According to PBE, AgInSn (F-43m, cubic) has a lowest optical phonon frequency at Γ (imaginary shown as negative) of 63.48 cm-1. According to PET-OMAD-S+D3(BJ) (machine-learned potential), indium gallium zinc oxide (InGaZnO4) (R3m, rhombohedral) (+0.75% biaxial strain parallel to (0001)) has a strain-induced change in total energy of 1.100 meV per atom and an average in-plane normal stress (+ tensile, − compressive) of 1.998 GPa. At the PBE level, GaIn5P6 (Cm, monoclinic) shows a mean P-site bond distance (CN = 4) of 2.549 Å. According to SevenNet-0 (machine-learned potential), Ga2AsBi (P-4m2) has a lowest optical phonon frequency at Γ (imaginary shown as negative) of 58.31 cm-1. According to RPBE, N2ScY (P4/mmm, tetragonal) has a computed minimum direct band gap of 0.154 eV. According to PBEsol, Li3NbS4 (P-43m, cubic) has a mean atomic volume of 27 Å3/atom. According to PBEsol, HfN3Zr2 (Immm, orthorhombic) has a N(E) within ~0.2 eV of EF of 0.318 states/eV per atom, an arithmetic mean of the Voigt and Reuss shear moduli of 162.7 GPa, a Young's modulus E in the Hill approximation of 407.5 GPa, a Hill-averaged Poisson ratio of 0.252, a polycrystalline P-wave velocity of 7.167 km s⁻¹ and a transverse acoustic velocity vT in polycrystalline form of 4.125 km s⁻¹. According to GFN1-xTB (tight binding), MoNbSe8W2 (Pmm2, orthorhombic) (-1.2% [001] uniaxial strain) has a computed bandgap energy of 0.0 eV. At the HSE06@PBE level, anhydrite (calcium sulphate) (+1% biaxial strain parallel to (100)) shows a computed minimum direct band gap of 8.505 eV. At the r2SCAN+rVV10 level, As2Ga5NP2 (R3m, rhombohedral) (remark: doubtful: it includes the strain energy of another functional's geometry) shows a ΔHf of -0.3 eV atom⁻¹. At the PBE level, BaCaTi2O6 (Imm2) shows a mean atomic volume of 13 Å3/atom. At the PET-OMAD-S (machine-learned potential) level, ordered GeS0.5Se0.5 (Pmm2, orthorhombic) shows a lowest optical phonon frequency at Γ (imaginary shown as negative) of -89.20 cm-1. At the PBE level, AgAu5 (P2/m, monoclinic) (-1.2% biaxial strain parallel to (001)) shows a lattice constant a of 5.002 Å, a b of 2.924 Å, a lattice constant c of 7.288 Å, a calculated density of 17.02 g/cm³, a mean nearest-neighbour distance of 2.896 Å and a minimum first-shell distance around Ag of 2.897 Å. At the PBEsol level, SnPtS2Te2 (P2/m) (+1.5% biaxial strain in the (001) plane, other dimensions held) shows a N(E) within ~0.2 eV of EF of 0.224 states/eV per atom, a strain-induced change in total energy of 2.852 meV per atom and an average in-plane normal stress (+ tensile, − compressive) of 1.384 GPa. According to r2SCAN, VTiTaC3 (I4mm) (-0.8% biaxial strain in the (001) plane) has a N(E) within ~0.2 eV of EF of 0.420 states/eV per atom. According to MACE-MPA-0+D3(BJ) (machine-learned potential), ordered Si0.5Sn0.5 (Cm, monoclinic) (under biaxial strain of +2% in the (001) plane, other dimensions fixed) has a strain-induced change in total energy of 9.074 meV per atom and an average in-plane normal stress (+ tensile, − compressive) of 2.550 GPa.